First-principles data

Compound; Symmetry; System; Method; Remark; Result
Ru3IrO8; Immm; -; r²SCAN; -; "modulus of rigidity (G) 108 GPa; modulus of elasticity 285 GPa"
monoclinic Ag₂F₇Zr; No. 15; -; PBE0; -; calculated bandgap energy 1.4 eV
hexagonal AsCHf₂; No. 194; -; r²SCAN; -; ΔHf -1.1 eV/atom
tetragonal MoN₄Ti₄(310) surface; No. 87; -; r²SCAN; -; E_surf 1.8 J/m²
tetragonal B₂MnTa₂; No. 127; -; r2SCAN+rVV10; -; "maximum local magnetic moment 1.28 μB; magnetisation μ0M 0.00 T; Fermi-level spin polarization magnitude 0.00 %; energy of the lowest non-ferromagnetic order relative to the ferromagnetic state -24 meV per magnetic atom"
triclinic Mn₃Na₄O₁₀Sb₂; No. 2; -; HSE06, on the structure from r2SCAN+U; -; high-frequency dielectric constant 3.38
YFe4Al; F-43m; (331) surface; r²SCAN; -; E_surf 1.7 J/m²
orthorhombic Hf₃ORh; No. 63; -; r²SCAN; "without scattering by electrons; metallic, and in good metals electrons carry most of the heat; the lattice part leaves out scattering by electrons, so may be too high"; "a-axis lattice thermal conductivity at room temperature (r2SCAN, phonon BTE) 4.45 W m⁻¹ K⁻¹; lattice thermal conductivity along the b axis at room temperature (BTE, r2SCAN) 2.68 W m⁻¹ K⁻¹; c-axis lattice thermal conductivity at room temperature from the Boltzmann transport equation with r2SCAN 3.60 W m⁻¹ K⁻¹; isotope-pure κph at room temperature, averaged over directions (BTE, r2SCAN) 3.59 W m⁻¹ K⁻¹; LTC in the direction of easiest heat flow at room temperature from the phonon Boltzmann equation at the r2SCAN level 4.45 W m⁻¹ K⁻¹"